Calculated properties

## Cs2CeSnS4 (P2/m, No. 10)
r2SCAN+rVV10 results
avg. Bader charge (Cs): 0.79 e
avg. Bader charge (Ce): 1.95 e
avg. Bader charge (Sn): 1.12 e
avg. Bader charge (S): -1.16 e

## Li2SmGdF8 (I-4)
r2SCAN shifted to the HSE06 gap results
refractive index at 589 nm (E ⊥ c): 1.47
refractive index along the c axis at 589 nm: 1.48

## CeNi5B2 (Immm, No. 71)
DFT (r2SCAN) results
N_5d(E_F) of Ce in states/(eV·Ce atom): 0.52
N_4f(E_F) of Ce in states/(eV·Ce atom): 1.23
N_3d(E_F) of Ni in states/(eV·Ni atom): 0.34
N_2p(E_F) of B in states/(eV·B atom): 0.27

## Hg3TeO6 (Ia-3)
DFT (r2SCAN) results
formation energy: -0.71 eV per atom

## PdSb2F12 (P-1, No. 2)
r2SCAN+rVV10 results
energy spacing of the two uppermost valence bands: 0.72 eV

## double perovskite Sr2LuNbO6
DFT (r2SCAN) results
occupation n_2p per O atom: 5.0
occupied O 2p band center relative to the valence band maximum: -1.81 eV

## Sr2MgPd3Sn4 (P-4m2, No. 115)
DFT (r2SCAN) results
nearest-neighbour bond length d(Pd–Sn): 2.67 Å
nearest-neighbour bond length d(Mg–Sn): 2.80 Å
nearest-neighbour bond length d(Sr–Sn): 3.49 Å

## LaSc3Ni8 (P3m1, No. 156)
DFT (r2SCAN) results
ε_2^inter(0.5 eV): 93
ε_2^inter(0.75 eV): 64
ε_2^inter(1 eV): 48
ε_2^inter(1.25 eV): 41
ε_2^inter(1.5 eV): 34
ε_2^inter(2 eV): 25

## Ba4Ca3Mg (P4/mmm)
DFT (r2SCAN) results
occupation n_5p per Ba atom: 6.0
centroid of the occupied Ba 5p PDOS (E_F = 0): -14.47 eV

## Rb2Pu3Se6 (C2/m, No. 12)
r2SCAN+rVV10 results
mean Rb Bader volume: 29.5 Å^3
mean Pu Bader volume: 21.1 Å^3
mean Se Bader volume: 38.6 Å^3

## Ba2Ag3ZnBi4 (P-4m2, No. 115)
r2SCAN+rVV10 results
N_5d(E_F) of Ba in states/(eV·Ba atom): 0.10
N_4d(E_F) of Ag in states/(eV·Ag atom): 0.028
N_3d(E_F) of Zn in states/(eV·Zn atom): 0.002
N_6s(E_F) of Bi in states/(eV·Bi atom): 0.018
N_6p(E_F) of Bi in states/(eV·Bi atom): 0.23

## Ce2Tc2Si2C (C2/m, No. 12)
DFT (r2SCAN) results
avg. Bader charge (Ce): 1.52 e
avg. Bader charge (Tc): -0.32 e
avg. Bader charge (Si): -0.54 e
avg. Bader charge (C): -1.34 e

## W3Mo4Cr (P4/mmm, No. 123)
DFT (r2SCAN) results
magnetisation μ_0M: 0.020 T
spin polarization P at the Fermi energy: -1 %

## Tl2CuMnS4 (Fddd, No. 70)
DFT (r2SCAN) results
hole effective mass along a: 0.34 m0
m_h* along b: 1.2 m0

## Y6AlSe3S2 (C2/m)
DFT (r2SCAN) results
ρλ along the worst axis: 34.3 ×10⁻¹⁶ Ω m²

## TaO(AsO4) (P4/n, No. 85)
r2SCAN shifted to the HSE06 gap results
refractive index at 589 nm (E ⊥ c): 1.94
refractive index along the c axis at 589 nm: 2.05